Simulation summary

| Formula | Case | Theory | Remark | Areal density of contacts from the film's O to the electrode's Ni [per nm²] | Shortest length of contacts from the film's O to the electrode's Ni [Å] | Mean length of contacts from the film's O to the electrode's Ni [Å] | Areal density of contacts from the film's Hf to the electrode's Ni [per nm²] | Shortest length of contacts from the film's Hf to the electrode's Ni [Å] | Mean length of contacts from the film's Hf to the electrode's Ni [Å] |
|---|---|---|---|---|---|---|---|---|---|
| ferroelectric orthorhombic (Pca2_1) Hf₀.₅Zr₀.₅O₂(001) sandwiched between short-circuited Ni(001) electrodes | 6 cation planes thick, ordered alloy, fcc Ni strained to fit the film, abrupt single-domain model, polarization counted from cubic fluorite, at the interface that the polarization points away from | r²SCAN+rVV10 | not checked against measurements | 15.1 | 1.87 | 1.96 | 9.5 | 2.75 | 3.16 |